{"compound": "Al", "space_group": "Fm-3m", "system": "in tension along [111], other stresses relaxed", "method": "r²SCAN", "remark": "past the first instability in r2SCAN", "strain energy (at 17.5% tensile strain) [meV/atom]": 122.2, "strain energy (at 20% tensile strain) [meV/atom]": 150.3, "strain energy (at 22.5% tensile strain) [meV/atom]": 178.9, "strain energy (at 25% tensile strain) [meV/atom]": 207.5, "strain energy (at 27.5% tensile strain) [meV/atom]": 235.9, "strain energy (at 30% tensile strain) [meV/atom]": 263.6}
{"compound": "free-standing (100) slab of monoclinic (P21/c) Hf0.5Zr0.5O2 with 12 cation layers", "system": "alternately stacked hafnium and zirconium planes, uncoated", "method": "r²SCAN+rVV10", "remark": "this method missed its lab check", "change from the bulk in the spacing between cation layers 1 and 2 (counted from the surface, mean of both faces) [%]": -2.1, "change from the bulk in the spacing between cation layers 2 and 3 (counted from the surface, mean of both faces) [%]": 0.2, "change from the bulk in the spacing between cation layers 3 and 4 (counted from the surface, mean of both faces) [%]": -0.2, "change from the bulk in the spacing between cation layers 4 and 5 (counted from the surface, mean of both faces) [%]": 0.1, "change from the bulk in the spacing between cation layers 5 and 6 (counted from the surface, mean of both faces) [%]": 0.0, "change from the bulk in the spacing between cation layers 6 and 7 (counted from the surface, mean of both faces) [%]": 0.0}
{"compound": "gas-phase dissociative ionization e⁻ + Rh(iPr-amd)(CO) → Rh(CO) + iPr-amd⁺ (rearranged) + 2 e⁻", "system": "iPr-amd: N,N'-diisopropylacetamidinato", "method": "ωB97M-V//ωB97X-D3(BJ)", "remark": "not checked against measurements", "thermochemical threshold energy at 0 K [eV]": 8.65}
{"compound": "gaseous BMe3", "system": "name: trimethylborane", "method": "ωB97M-V without VV10//ωB97X-D3(BJ)", "dipole moment [D]": 0.00}
{"compound": "otherwise clean Si(001)-(2×1) with one Ge substituent in the nearest equivalent top site unbonded to the site", "system": "reaction PH2* → PH* + H* (decomposition of an adsorbed fragment; the group's H moves to a surface Si atom that is two bonds from its site, and its P atom bonds to a surface Ge atom that is two bonds from its site) at the two atoms of one dimer (Si-PH2 and Si-H), A = 2.36 nm² per surface cell", "method": "transition-state theory on r²SCAN+rVV10", "remark": "this method missed its lab check on barriers; a bare dimer is flat rather than buckled in some state; a spin crossing wasn't calculated", "log10 of the rate constant of crossing the barrier in s⁻¹ (400 °C)": 6.8, "log10 of the rate constant of crossing the barrier in s⁻¹ (600 °C)": 8.1, "log10 of the rate constant of crossing the barrier in s⁻¹ (800 °C)": 9.0, "log10 of the rate constant of crossing the barrier in s⁻¹ (1000 °C)": 9.6}
{"compound": "β-Si3N4(0001) with 6.0 × 10¹⁴ OH/cm² and 6.0 × 10¹⁴ NH/cm²", "system": "etch step (*N)2(*NH)Si(OH) + HF(g) → (*N)2SiF(OH)···*NH2 (HF adding across the Si-N back bond (to *NH), with a neighbouring group of the surface as the proton's relay), simulation cell of 1.50 nm²", "method": "r²SCAN+rVV10", "remark": "not checked against measurements; the surface is metastable, as it has a lower form", "adsorption energy before reaction (negative if bound) [eV]": -0.59, "reaction energy (from the separated reactants to the product) [eV]": 0.33, "reaction energy (from the separated reactants to the product, at the best site found) [eV]": 0.27}
{"compound": "Ru(CH3)* dissociation to Ru(CH2)* + H* at the (0001) surface of ruthenium", "method": "optB88-vdW//rev-vdW-DF2", "remark": "the same calculation in rev-vdW-DF2 missed its lab check", "activation barrier from the adsorbed reactant [eV]": 0.64}
{"compound": "gaseous LaCp2(NEtMe)", "method": "PBE0-D3(BJ)", "dipole moment [D]": 1.78, "HOMO energy [eV]": -5.62, "calculated HOMO-LUMO gap [eV]": 4.42, "zero-point energy [kJ/mol]": 723.1, "standard entropy at 298 K [J/(mol K)]": 555, "harmonic wavenumber of the strongest infrared band [cm-1]": 780}
{"compound": "amorphous In-Ga-Zn-O (In:Ga:Zn = 10:1:1)", "system": "O atom (bonded to 3 In and 1 Zn; 2.79 Å from the defect) at interstitial H (charge -1; as H on metal; nearest metals In at 1.9 Å, In at 1.9 Å, In at 2.4 Å, Zn at 2.7 Å and In at 3.0 Å)", "method": "r²SCAN", "remark": "not checked against measurements; a learned potential made the glass; usually not the lowest form at this charge; without the cell's charged background, about 0.2 eV higher per unit of positive charge; with the core hole its sign may differ", "initial-state O 1s binding-energy shift (relative to its element's mean in the defect-free film) [eV]": -0.30, "initial-state O 1s binding-energy shift (relative to the same atom without the defect) [eV]": 0.00}
{"compound": "the gas-phase reaction CoCp(CO) + Si(OH)2(OSiH3)2 → CoH(OSi(OH)(OSiH3)2)Cp(CO)", "system": "second reactant: a molecular model of a geminal silanol; surface modeled: silica", "method": "ωB97X-D3(BJ)", "H-O distance (broken bond, in the product) [Å]": 2.36, "H-O Mayer bond order (broken bond, in the product)": 0.00, "Co-H distance (new bond in the product) [Å]": 1.44, "Co-H Mayer bond order (new bond in the product)": 0.82, "Co-O distance (new bond in the product) [Å]": 1.88, "Co-O Mayer bond order (new bond in the product)": 0.72}
{"compound": "gas-phase reaction cyclo[C(CH2CH3)(SiH3)CHCHCHCH] → cyclo[C(SiH3)CHCHCHCH] + C2H5", "method": "r²SCAN-D4//PBE0-D3(BJ)", "reaction enthalpy at 298 K [kJ/mol]": 262.0}
{"compound": "dissociative ionization of gas-phase Ir(O)H2 by electron impact to give Ir(O)H⁺ + H + 2e⁻", "method": "B2GP-PLYP-D3(BJ)//ωB97X-D3(BJ)", "remark": "not checked against measurements", "thermochemical threshold energy at 0 K [eV]": 12.32}